* [Si(C₃H₄O₃)(OH)₃]⁻(aq), trigonal bipyramidal, singlet, ligand bound by 1 alcohol O and 1 carboxyl O; ligand, in any protonation state: L-lactate: B3LYP-D4/C-PCM with 12 explicit outer waters mean bond length from Si to the ligand's alcohol O 1.694 Å, Si–O(ligand carboxyl) bond distance (mean) 1.902 angstrom, average Si–O distance to the hydroxo ligands 1.685 angstrom, number of hydrogen bonds accepted from the solute by outer-shell water molecules 3, number of HOH···solute hydrogen bonds from the outer waters 7
* polar orthorhombic (Pca21) ZrO2 with Ga on 6.25% of the cation sites and compensating vacancies on 1.56% of the O sites, (111) film at 0% biaxial strain, one quasi-random Zr30Ga2O63 cell: HSE06 on r2SCAN+rVV10 geometries (remark: not checked against measurements) calculated E_gap (counting any defect levels) 5.14 eV
* bare Co(0001) slab, C atom (in C2H5S; bonded to 3 H and C) of the adsorbed product of the step EtSH → SEt* + H* (EtSH dissociates at a bond to H), surface concentration Γ = 1.19 nm⁻²: RPBE ΔSCF on r2SCAN+rVV10 geometries (remark: its lab check passed, but had no case like this; the product may have lower forms; the hole is probably overscreened in this small cell) BE(C 1s) relative to the Fermi edge with single-line experimental calibration 284.85 eV
* V_O + 2 H near the amorphous SiO₂/amorphous InGaZnO₄ interface, model 2, d_int = 1.8 Å (in a-SiO₂, from interface #2): r2SCAN (remark: one site in one model; not checked against measurements) energy released on binding 2 free H atoms at constant charge +2 5.03 eV, energy released on binding 2 free H atoms at constant charge +1 4.22 eV, energy released on binding 2 free H atoms at constant charge 0 4.87 eV, Eb relative to 2 free H atoms (positive if bound), EF at the CBM of a-InGaZnO₄ 5.03 eV
* the gas-phase dissociative electron attachment e⁻ + GaF(NH2) → Ga(NH2) + F⁻: ωB97M-V//ωB97X-D3(BJ) (remark: not checked against measurements) thermochemical reaction threshold ΔE(0 K) 0.09 eV
* N on O's site in a stack of amorphous Ta2O5 between TiN(001) electrodes, 2.1 Å from the electrode's outer plane at interface 1, at a site bonded to 2 Ta + 1 Ti, 8.6×10¹³ per cm²: PBEsol (remark: one site in one model) defect-induced gain in Bader electrons of the electrode -0.27, Bader partial charge of N -1.44 e
* the reaction Cu(C2H5)* → Cu* + C2H5* on Al-terminated θ-CuAl2(001): harmonic transition-state theory on rev-vdW-DF2 (remark: this method missed its lab check on barriers) log10 of the forward rate constant in s⁻¹ at 200 °C 8.2, log10 of the forward rate constant in s⁻¹ at 300 °C 8.9, log10 of the forward rate constant in s⁻¹ at 400 °C 9.3
* Cu(111) (clean surface), reaction Hf(OiPr)4 → C12H27HfO4* + H* (by C-H scission; Hf(OiPr)4 = tetraisopropoxohafnium) at a full inhibitor layer of butanethiol (bound by BuSH → C4H9S* + ½ H2; 6.1 per nm²), less one molecule per cell,, A = 1.48 nm² per cell: r2SCAN+rVV10 (remark: an unconfirmed saddle) transition-state Bader charge of the reacting C atom -0.17 e, transition-state Bader charge of the reacting H atom -0.08 e
* Si–C bond cleavage by HF in the low-k organosilicate cluster model Si(OH)₃-CH₃ in aqueous solution, 3 extra explicit H2O, [etchant] = 1 M, associative pathway: DLPNO-CCSD(T)/CBS//B3LYP-D4 plus ωB97M-V/SMD solvation (remark: this method missed its lab check) largest free energy barrier at 25 °C measured from the reactants or any preceding minimum 170.2 kJ/mol, log10 of the Eyring rate constant per bond (s⁻¹) at 25 °C and 1 M etchant -17.0
* wurtzite beryllium oxide, silicon at the beryllium position (SiBe), neutral defects at 1e20 cm⁻³: HSE06 (partly with r2SCAN force constants) + T-matrix and Boltzmann transport (remark: the same calculation in r2SCAN missed its lab check) κ_lat perpendicular to c at 300 K 130 W m-1 K-1, lattice contribution to the thermal conductivity in the c direction at 300 K 143 W m-1 K-1
* amorphous indium gallium zinc oxide with an atomic ratio of In:Ga:Zn = 2:2:1, Ga atom (bonded to 6 O; 3.62 Å from the defect) at interstitial H (charge +1; as a hydroxyl; nearest metals In at 2.5 Å, In at 2.7 Å, In at 2.7 Å, In at 2.7 Å and Zn at 2.7 Å): HSE06 on r2SCAN geometries (remark: such values missed their lab check; a learned potential made the glass; includes a lasting rearrangement of the glass) C_Q (e²qQ/h) of ⁷¹Ga -9.7 MHz
* single gas-phase pair of neutral Cu and Ir atoms, head-on impact, CM-frame energies, lowest electronic state obtained: scalar-relativistic r2SCAN (remark: not checked against measurements) r_min(E = 300 eV) 0.870 angstrom, r_min(E = 1000 eV) 0.655 angstrom, r_min(E = 3000 eV) 0.4823 angstrom
* zinc-blende aluminum phosphide [F-43m, #216], beryllium at the aluminum position (BeAl), q = -1, defect density 1×10²⁰ cm⁻³, RTA at 300 K, without phonon-carrier scattering: r2SCAN + T-matrix and Boltzmann transport (remark: this method missed its lab check on dopants that give free carriers; the defect's scattering is probably a little low) 50% accumulation frequency of the lattice thermal conductivity 2.8 THz, Λph at 50% cumulative κph 250 nm
* Ta2C [P-3m1], Si on C's site, rich limits set by the pure elements or spontaneous vacancies, ignoring other compounds: optB86b-vdW on r2SCAN geometries (remark: not checked against measurements) E_sol(Si), Ta-rich, μ_Si = E_bulk(Si) 2.05 eV, E_sol(Si), C-rich, μ_Si = E_bulk(Si) 4.04 eV
* bare Ru(0001) slab, Cl atom (in Cl3Si; bonded to Si, and to Ru of the surface; one of 2 alike) of reacted SiCl4 (split into Cl3Si (on Ru) and Cl (on Ru)), surface concentration Γ = 0.99 nm⁻²: PBEsol ΔSCF on r2SCAN+rVV10 geometries (remark: its lab check passed, but had no case like this; other products may be lower) BE(Cl 2p3/2) relative to the Fermi edge with single-line experimental calibration 199.15 eV
* Ba2Pd [Pnma], r2SCAN structure, axes b < a < c: HSE06 ballistic conductance per unit area across the (001) plane 0.150 ×10¹⁵ S/m², ballistic conductance per unit area across the (100) plane 0.226 ×10¹⁵ S/m², ballistic conductance per unit area across the (010) plane 0.213 ×10¹⁵ S/m², ballistic conductance per unit area across the (110) plane 0.235 ×10¹⁵ S/m², ballistic conductance per unit area across the (101) plane 0.216 ×10¹⁵ S/m², ballistic conductance per unit area across the (011) plane 0.200 ×10¹⁵ S/m²
* the reaction Ta(CH3NCH2)* → Ta* + CH3NCH2* on N-terminated ε-TaN(10-11): harmonic transition-state theory on rev-vdW-DF2 (remark: this method missed its lab check on barriers) log10 of the forward rate constant in s⁻¹ at 200 °C -2.2, log10 of the forward rate constant in s⁻¹ at 300 °C 0.4, log10 of the forward rate constant in s⁻¹ at 400 °C 2.2, lg(k_rev/s⁻¹) at 300 °C, site-normalised, unit coverages 3.6
* interstitial hydrogen in amorphous indium silicon oxide (In:Si = 5:1), hydroxyl on Si and In (O–metal distances 1.67 and 2.24 Å in that order), charge -1, closest O to H outside the hydroxyl at 1.74 Å: r2SCAN (remark: a learned potential made the glass; this method's wavenumbers just missed their lab check) harmonic O-H stretching frequency 2957 1/cm, R_O-H 1.004 angstrom, H Bader charge 0.66 e
* gas-phase electron–SiF₄(NH₃) collision process yielding the SiF₃(NH₃)⁺ fragment ion, a neutral F atom and 2 free electrons: CCSD(T)//ωB97X-D3(BJ) (remark: not checked against measurements) thermochemical reaction threshold ΔE(0 K) 12.35 eV
* gaseous WClBr2⁺, triplet, cation of: dibromochlorotungsten: r2SCAN-D4//ωB97X-D3(BJ) (remark: the singlet is spin-contaminated, so the true gap may differ much; a ground state's spin is unsure) electronic energy of the singlet state with respect to the triplet state 0.06 eV
* gas-phase ion-pair formation e⁻ + GeMeBr → GeBr⁺ + CH3⁻ + e⁻: ωB97M-V//ωB97X-D3(BJ) (remark: not checked against measurements) thermochemical reaction threshold ΔE(0 K) 9.88 eV
* tetragonal (P42/nmc) HfO2 with Si on 3.12% of the cation sites, stress-free, one quasi-random Hf31SiO64 cell: r2SCAN (remark: the same calculation in r2SCAN+rVV10 missed its lab check; the tetragonal cell is distorted, and is tetragonal only on average; the cell is held, and may deform if free; functionals disagree widely) one third of the trace of the static dielectric tensor at fixed strain 24.8, lowest principal clamped static permittivity ε^S 16.2, intermediate principal static dielectric constant at constant strain 29.0, maximum principal static dielectric constant, strain-clamped 29.2
* the reaction CHC* → CH* + C* on Pt(111): harmonic transition-state theory on rev-vdW-DF2 (remark: this method missed its lab check on barriers) log10 of the forward rate constant in s⁻¹ at 200 °C 5.3, log10 of the forward rate constant in s⁻¹ at 300 °C 6.5, log10 of the forward rate constant in s⁻¹ at 400 °C 7.4, lg(k_rev/s⁻¹) at 300 °C, site-normalised, unit coverages -0.4
* single Mo atom on freestanding graphene with an alternating N/O-substituted divacancy of 4 rim atoms: rev-vdW-DF2 on r2SCAN+rVV10 geometries (remark: not checked against measurements; leaving the opening costs more) penetration barrier through the sheet from the landing site 0.16 eV
* interstitial H at the interface between SiO₂ and Si₀.₇₅Ge₀.₂₅(110) strained to the Si lattice, depth 0.6 Å in Si₀.₇₅Ge₀.₂₅ (interface 2), 2-fold Si coordination for q = +1, 1-fold for q = -1: HISS (remark: one site in one model; the same calculation in HSE06 missed its lab check) effective U for charge state 0 -0.20 eV
* MnCl₂(10-14) surface, top Mn atom (originally bonded to 5 Cl) carrying 2 NH3, surface area of 1.58 nm² per cell: r2SCAN+rVV10 q_Bader(Mn) 1.44 e, total Bader charge of the ligands 0.14 e, outward relaxation of the Mn atom 0.30 angstrom, shortest surface bond of the Mn atom 2.49 angstrom, remaining surface coordination of the Mn atom, ligands excluded 4
* Si0.5Ge0.5(100)-(2×1), with one H on each dimer atom, etch step (*Ge)(*GeH)(*Si)SiF + HF(g) + H2O(g) → (*GeH)(*Si)SiF2 + *GeH + H2O(g) (HF breaking the Si-Ge back bond, with H2O as the proton's relay), at the Si that starts bonded to F at 1.61, Si at 2.36, Ge at 2.39 and Ge at 2.46 Å, whose 2.39 Å bond breaks, 1.22 nm² cell: HSE06-D3(BJ)//r2SCAN+rVV10 (remark: not checked against measurements; one random arrangement of the alloy) co-adsorption energy of the two reactant molecules (negative if bound) -0.82 eV, relative energy of the separated products (separated reactants = 0) -0.50 eV, energy of the adsorbed products relative to the separated reactants -0.82 eV, desorption energy E_des of the volatile product 0.32 eV
* Si(nPr)Cl3 adsorbed on hydroxylated monoclinic HfO2(-111), with 2.3 terminal OH and 2.3 bridging OH per nm², molecularly adsorbed at 0.76 per nm²: HSE06-D3//r2SCAN+rVV10 (remark: not checked against measurements; at best metastable, as a reacted form is lower in r2SCAN+rVV10) electronic adsorption energy ΔE_ads, exothermic negative -1.59 eV
* cubic zinc selenide [F-43m, #216], Lomer dislocation, b = 1/2⟨110⟩, line direction ⟨110⟩, slip plane (001), lowest-energy core found, periodic dislocation dipole, core separation 19 Å: HSE06 on r2SCAN geometries (remark: this method missed its lab check; the crystal between the cell's cores is strongly sheared) highest occupied level relative to the bulk VBM, over both cores (bulk band gap 2.42 eV) 1.06 eV, lowest unoccupied level relative to the bulk VBM (over both cores, bulk band gap 2.42 eV) 1.98 eV
* surface reaction AlClF_ads → AlCl_ads + F_ads on IrAl(110), Al/Ir termination: r2SCAN+rVV10//rev-vdW-DF2 (remark: this method puts whole depositions too far uphill) surface reaction energy ΔE, each adsorbate in its own cell 0.92 eV
* gaseous RhMe(CO)4⁺, doublet, cation of: tetracarbonyl(methyl)rhodium: ωB97X-D3(BJ) shortest distance from the central rhodium atom to a ligand carbon atom 2.003 angstrom, maximum centre-to-ligand Rh–C distance 2.096 angstrom, C-Rh-C bond angle (min.) 85 °, maximum C-Rh-C angle 173 °
* Rh adatom on freestanding pristine 1H-MoS₂ monolayer, biaxially stretched by 6%: rev-vdW-DF2 on r2SCAN+rVV10 geometries (remark: not checked against measurements; a trap on the path costs more to leave) penetration barrier through the sheet from the landing site 1.16 eV